Calculated properties

When Co 5-atom cluster supported on TiN(111) with a complete F layer occupying the next layer of N sites (lowest total energy among the structures sampled, no cluster-surface reaction) is calculated with RPBE (remark: the same calculation in r2SCAN+rVV10 missed its lab check; rests on an intact structure that is metastable against reacting with the surface; a cluster changed between flat and heaped in this method; an idealized termination), the cluster binding energy per atom vs. separated adatoms on the surface (positive = bound) is 1.36 eV, the E_(N−1) + E$_{1}$ − E$_{N}$ (adsorbed clusters and isolated adatom) is 2.48 eV, the E/atom above the bulk metal is 2.23 eV, the per-atom atomisation energy of the adsorbed cluster into gas-phase atoms, leaving the clean slab is 2.12 eV and the ΔE of fission into supported clusters of size 3 and 2 is 3.36 eV.